When 27R-carborundum (uniaxially strained by +1% along [0001]) is calculated with r²SCAN, the static k value is 10.0. In experiments on unstrained SiC (phase not stated), the static permittivity is 10.2 (300 K).

When RuNiCu (P4mm, No. 99) is calculated with PBEsol, the heat of formation is 0.22 eV per atom.

When Cs2AuH (R-3m, No. 166) is calculated with WC, the heat of formation is -0.23 eV per atom.

We ran HSE06 on Na2SrSiO4 (I-42m, No. 121) and found that its heat of formation is -2.51 eV per atom.

When ScIn2AlN4 (Cmmm, No. 65) (at 1.5 gigapascals) is calculated with HSE06, the a is 6.317 Å, the cell parameter along the b axis is 8.914 Å, the c lattice constant is 3.174 Å, the ρ is 6.646 g cm⁻³, the average nearest-neighbor distance is 2.179 Å and the shortest N nearest-neighbour distance is 2.097 Å.

We ran LDA on BaMg3SnN4 (Cm, No. 8) (remark: doubtful: it includes the strain energy of another functional's geometry) and found that its heat of formation is -0.83 eV per atom.

We ran PBEsol on Sc4CuRu3 (Im-3m, No. 229) and found that its ρ is 7.088 g cm⁻³, its average nearest-neighbor distance is 2.750 Å, its a is 6.351 Å, its mean bond length at the Ru site for 8-fold coordination is 2.750 Å and its mean bond length at the Cu site for 8-fold coordination is 2.750 Å.

When TlNaCdO2 (C2/m, No. 12) is calculated with LDA, the heat of formation is -1.02 eV per atom.

We ran optB88-vdW on BeAu2SnS4 (I-4, No. 82) and found that its heat of formation is -0.42 eV per atom.

When chalcopyrite cadmium silicon diarsenide (+4.5% [110]/[001] shear strain) is calculated with PBEsol, the computed band-gap energy is 0.46 eV. Experimentally, unstrained CdSiAs2 (chalcopyrite, I-42d) has a band gap of 1.55 eV (at Γ).

We ran PET-OMat-S (machine-learned potential) on Rh2CuGe (P4/mmm) and found that its lowest optical phonon frequency at Γ (imaginary shown as negative) is 70.61 1/cm.

When HfTiNbSe6 (R3) is calculated with r²SCAN (remark: doubtful: it includes the strain energy of another functional's geometry), the heat of formation is -1.24 eV per atom.

We ran PET-OMat-S (machine-learned potential) on Y3As2Bi (P-3m1, No. 164) ((0001) in-plane biaxial strain of +1.6%) and found that its lowest optical phonon frequency at Γ (imaginary shown as negative) is 76.92 1/cm.

When MgC2 (P42/mnm) is calculated with PET-OMAD-S (machine-learned potential), the average volume per atom is 12.6 Å³ per atom.

When PtAg5 (P-6m2) is calculated with r²SCAN, the density of electronic states g(E) within roughly 0.2 eV on either side of the Fermi level is 0.314 states/eV per atom, the Drude ħω_p (rms average over x, y and z) is 7.739 eV, the intraband plasma energy for polarisation parallel to the basal plane is 8.503 eV, the unscreened plasma frequency along c is 5.920 eV, the mean ρ0 × λ over crystal directions is 9.351 10⁻¹⁶ Ω m² and the in-plane ρλ product is 7.674 10⁻¹⁶ Ω m².

When RbKCsRhH6 (P3m1) is calculated with PET-OMAD-S (machine-learned potential), the lowest optical phonon frequency at Γ (imaginary shown as negative) is 64.49 1/cm.